Within DFT-r2SCAN, an In atom (neighbours O at 2.07, 2.11, 2.13, 2.19 and 2.27 Å; nearest metal In at 3.13 Å; 3.12 Å from the defect) at interstitial H (charge +1; as a hydroxyl; nearest metals In at 2.7 Å, In at 2.8 Å, In at 2.9 Å, In at 3.0 Å and In at 3.1 Å) in In-Ga-Zn oxide (amorphous, 4:1:1 metal atomic ratio) (remark: such values missed their lab check, which had only other elements; a learned potential made the glass; includes a lasting rearrangement of the glass) is found to have a quadrupole coupling C_Q of ¹¹⁵In of 293 MHz and a field-gradient asymmetry η of 0.65. An In atom (bonded to 6 O at 2.15 to 2.28 Å) in a-InZnO (In:Zn = 2:1) (defect-free, melt-quenched sample 2) was studied in r²SCAN with semicore states (remark: such values missed their lab check, which had only other elements; a learned potential made the glass), where its quadrupole coupling C_Q of ¹¹⁵In equals 105 MHz. An In atom (bonded to 5 O; 3.11 Å from the defect) at an O vacancy holding one H (charge +1; as H on metal; the missing O was bonded to 2 In and 1 Ga; nearest metals Ga at 1.9 Å, In at 2.3 Å, In at 2.6 Å, Zn at 2.8 Å and In at 3.1 Å) in non-crystalline InGaZnO4 formed by cooling at 270 kelvin per picosecond was studied in LAK on r²SCAN geometries (remark: such values missed their lab check, which had only other elements; a learned potential made the glass; the sign means little, as η is near 1), where its quadrupole coupling C_Q of ¹¹⁵In equals 411 MHz. Within DFT-r2SCAN, an In atom (bonded to 6 O at 2.14 to 2.29 Å) in a-InGaO (In:Ga = 3:1) (defect-free, melt-quenched sample 3) (remark: such values missed their lab check, which had only other elements; a learned potential made the glass) is found to have a quadrupole coupling C_Q of ¹¹⁵In of -172 MHz and a field-gradient asymmetry η of 0.72. An In atom (bonded to 6 O at 2.14 to 2.33 Å) in In-Ga-Zn oxide (amorphous, 5:1:6 metal atomic ratio) (defect-free, melt-quenched sample 2) was studied in HSE06 on r²SCAN geometries (remark: such values missed their lab check, which had only other elements; a learned potential made the glass; the sign means little, as η is near 1), where its quadrupole coupling C_Q of ¹¹⁵In equals -169 MHz. Within HSE06 on r²SCAN geometries, an In atom (bonded to 6 O; 3.25 Å from the defect) at an O vacancy (charge 0; the missing O was bonded to 1 In and 2 Ga; nearest metals Ga at 2.0 Å, In at 2.1 Å, Ga at 2.3 Å, In at 2.4 Å and In at 3.2 Å) in a-InGaO (In:Ga = 2:1) (remark: such values missed their lab check, which had only other elements; a learned potential made the glass) is found to have a quadrupole coupling C_Q of ¹¹⁵In of 198 MHz. An In atom (bonded to 6 O; to 5 O without the defect; 3.06 Å from the defect) at interstitial H (charge -1; as a hydroxyl; nearest metals Ga at 2.3 Å, Ga at 2.5 Å, In at 2.7 Å, Ga at 2.9 Å and In at 3.1 Å) in a-InGaO (In:Ga = 1:2) was studied in LAK on r²SCAN geometries (remark: such values missed their lab check, which had only other elements; a learned potential made the glass; metals trap two of the electrons, and in HSE06 such forms are almost never as stable as charge +1; the sign means little, as η is near 1), where its quadrupole coupling C_Q of ¹¹⁵In equals 221 MHz. An In atom (bonded to 6 O; 2.67 Å from the defect) at interstitial H (charge +1; as a hydroxyl; nearest metals In at 2.5 Å, In at 2.6 Å, In at 2.7 Å, In at 2.8 Å and In at 3.0 Å) in amorphous form of In2O3 was studied in LAK on r²SCAN geometries (remark: such values missed their lab check, which had only other elements; a learned potential made the glass; the sign means little, as η is near 1), where its quadrupole coupling C_Q of ¹¹⁵In equals -159 MHz. An In atom (bonded to 5 O at 2.14 to 2.28 Å) in In-Ga-Zn oxide (amorphous, 2:1:3 metal atomic ratio) (defect-free, melt-quenched sample 1) was studied in r²SCAN with semicore states (remark: such values missed their lab check, which had only other elements; a learned potential made the glass), where its quadrupole coupling C_Q of ¹¹⁵In equals 237 MHz. Within DFT-r2SCAN, an In atom (bonded to 6 O; 2.63 Å from the defect) at interstitial H (charge -1; as a hydroxyl; nearest metals Ga at 2.3 Å, In at 2.4 Å, Ga at 2.6 Å, Zn at 2.6 Å and In at 2.6 Å) in In-Ga-Zn oxide (amorphous, 1:2:1 metal atomic ratio) (remark: such values missed their lab check, which had only other elements; a learned potential made the glass; metals trap two of the electrons, and in HSE06 such forms are almost never as stable as charge +1; includes a lasting rearrangement of the glass) is found to have a quadrupole coupling C_Q of ¹¹⁵In of 119 MHz and a field-gradient asymmetry η of 0.30. An In atom (bonded to 6 O; 3.32 Å from the defect) at interstitial H (charge -1; as H on metal; nearest metals In at 1.8 Å, In at 2.1 Å, Zn at 2.6 Å, Ga at 3.1 Å and In at 3.2 Å) in In-Ga-Zn oxide (amorphous, 3:1:2 metal atomic ratio) was studied in DFT-r2SCAN (remark: such values missed their lab check, which had only other elements; a learned potential made the glass; usually not the lowest form at this charge), where its quadrupole coupling C_Q of ¹¹⁵In equals 195 MHz and its field-gradient asymmetry η equals 0.88. Within HSE06 on r²SCAN geometries, an In atom (neighbours O at 2.10, 2.13, 2.18, 2.34 and 2.46 Å; H at 1.92 Å; nearest metal In at 3.07 Å; 1.92 Å from the defect) at an O vacancy holding two H (charge +2; as one H on metal and a hydroxyl; the missing O was bonded to 2 In and 2 Zn; nearest metals In at 2.2 Å, In at 2.6 Å, Zn at 2.7 Å, Zn at 3.0 Å and In at 3.8 Å) in amorphous In-Ga-Zn oxide (In:Ga:Zn = 2:1:2) (remark: such values missed their lab check, which had only other elements; a learned potential made the glass; the structure isn't a minimum in HSE06) is found to have a quadrupole coupling C_Q of ¹¹⁵In of -226 MHz and a field-gradient asymmetry η of 0.56. Within r²SCAN with semicore states, an In atom (bonded to 5 O at 2.04 to 2.20 Å) in In-Ga-Zn oxide (amorphous, 4:2:3 metal atomic ratio) (defect-free, melt-quenched sample 3) (remark: such values missed their lab check, which had only other elements; a learned potential made the glass) is found to have a quadrupole coupling C_Q of ¹¹⁵In of -226 MHz. An In atom (bonded to 5 O at 2.09 to 2.37 Å) in In-Ga-Zn oxide (amorphous, 1:1:2 metal atomic ratio) (defect-free, melt-quenched sample 3) was studied in r²SCAN with semicore states (remark: such values missed their lab check, which had only other elements; a learned potential made the glass), where its quadrupole coupling C_Q of ¹¹⁵In equals -258 MHz. Within HSE06 on r²SCAN geometries, an In atom (bonded to 5 O; 2.64 Å from the defect) at interstitial H (charge +1; as a hydroxyl; nearest metals In at 2.6 Å, In at 2.6 Å, In at 2.7 Å, In at 2.8 Å and In at 2.8 Å) in a-InZnO (In:Zn = 1:1) (remark: such values missed their lab check, which had only other elements; a learned potential made the glass; includes a lasting rearrangement of the glass) is found to have a quadrupole coupling C_Q of ¹¹⁵In of -192 MHz. An In atom (bonded to 5 O and 1 H; to 6 O without the defect; 2.13 Å from the defect) at an O vacancy holding two H (charge 0; as two H on metals; the missing O was bonded to 4 In; nearest metals In at 2.1 Å, In at 2.2 Å, In at 2.3 Å, In at 2.3 Å and In at 3.4 Å) in In-Ga-Zn oxide (amorphous, 10:1:1 metal atomic ratio) was studied in HSE06 on r²SCAN geometries (remark: such values missed their lab check, which had only other elements; a learned potential made the glass; the sign means little, as η is near 1), where its quadrupole coupling C_Q of ¹¹⁵In equals 223 MHz. Within HSE06 on r²SCAN geometries, an In atom (bonded to 4 O; to 5 O without the defect; 2.52 Å from the defect) at an O vacancy (charge 0; the missing O was bonded to 3 In; nearest metals In at 1.9 Å, In at 2.5 Å, In at 2.5 Å, In at 3.1 Å and In at 3.3 Å) in a-InZnO (In:Zn = 5:1) (remark: such values missed their lab check, which had only other elements; a learned potential made the glass; it may ionize in a larger cell) is found to have a quadrupole coupling C_Q of ¹¹⁵In of 652 MHz. Within HSE06 on r²SCAN geometries, an In atom (bonded to 6 O; 3.64 Å from the defect) at an O vacancy holding one H (charge +1; as H on metal; the missing O was bonded to 3 In and 1 Zn; nearest metals Zn at 1.6 Å, In at 2.1 Å, In at 2.6 Å, Zn at 3.0 Å and In at 3.0 Å) in amorphous In-Ga-Zn oxide (In:Ga:Zn = 5:1:3) (remark: such values missed their lab check, which had only other elements; a learned potential made the glass) is found to have a quadrupole coupling C_Q of ¹¹⁵In of 217 MHz. Within HSE06 on r²SCAN geometries, an In atom (bonded to 5 O at 2.09 to 2.24 Å) in In-Ga-Zn oxide (amorphous, 2:2:1 metal atomic ratio) (defect-free, melt-quenched sample 4) (remark: such values missed their lab check, which had only other elements; a learned potential made the glass) is found to have a quadrupole coupling C_Q of ¹¹⁵In of 261 MHz. An In atom (bonded to 6 O; 3.96 Å from the defect) at an O vacancy (charge +2; the missing O was bonded to 1 In, 1 Ga and 1 Zn; nearest metals In at 2.2 Å, Zn at 2.3 Å, Ga at 2.8 Å, Zn at 3.1 Å and Zn at 3.4 Å) in In-Ga-Zn oxide (amorphous, 1:1:4 metal atomic ratio) was studied in HSE06 on r²SCAN geometries (remark: such values missed their lab check, which had only other elements; a learned potential made the glass), where its quadrupole coupling C_Q of ¹¹⁵In equals 159 MHz.